[AM05] Nb3Ru5Ni4 in Pmmm, -3% biaxial strain in the (100) plane, other dimensions held: average DOS within approximately ±0.4 eV of the Fermi level = 0.799 states/eV per atom
[EAM (force field)] Pt3Cu5 in Cmmm, orthorhombic: G_Hill = 45.39 GPa, VRH Young's modulus = 125.0 GPa, Poisson's ratio (Hill) = 0.376, aggregate compressional wave velocity V_P = 3.872 km/s, isotropic aggregate V_S = 1.724 km/s, θ_D^el = 251.1 K
[PET-OMat-S (machine-learned potential)] Ru2RhNi2Ga5 in R-3m, rhombohedral, ε_[0001] = -0.5%, uniaxial: V/N = 13.3 Å³/atom
[PET-OMAD-S (machine-learned potential)] Y3ScGa4 in Im-3m, cubic: G_Hill = 34.38 GPa, VRH Young's modulus = 88.65 GPa, elastic stiffness constant C11 = 91.58 GPa, elastic stiffness constant C12 = 59.39 GPa, elastic stiffness constant C44 = 56.81 GPa, Poisson's ratio (Hill) = 0.289
[HSE06@PBE] ordered Mg0.125Zn0.875O in Cm, monoclinic, ε_biax = -0.8% in the (100) plane: calculated E_g^dir = 2.852 eV
[r2SCAN+rVV10] Ag2FeCuP2O8 in P-4, tetragonal, ε_[001] = -1.5%, uniaxial: magnetic moment = 0.36 Bohr magnetons per atom
[DFT-HSE06] Ge5STe4 in R-3m: calculated E_g^dir = 0.430 eV, median optical transition energy = 1.707 eV
[DFT-r2SCAN] Cu2AuInTiSe4 in P-42m: calculated E_g^dir = 1.395 eV
[TASK] SrMgO4 in C2, monoclinic, ε_biax = +1.5% in the (100) plane: photon energy at which the absorption coefficient reaches 10 μm⁻¹ = 5.057 eV, R(589 nm) = 6.172 %, refractive index at 589 nm = 1.661, extinction coefficient κ (λ = 589 nm) = 0.000, refractive index at 193 nm = 1.657, extinction coefficient κ (λ = 193 nm) = 0.118
[r2SCAN+D3(BJ)] Re2WS4Te2 in P3m1, trigonal: average DOS within approximately ±0.2 eV of the Fermi level = 0.396 states/eV per atom
[DFT-r2SCAN] Bi2CN2O2 in P-3m1: conduction-band effective mass = 0.67 m_e
[DFT-PBEsol] TaCo4 in I4/m (remark: doubtful: it relaxed to a cell whose proportions differ from the given one's by over 8%): V/N = 11.5 Å³/atom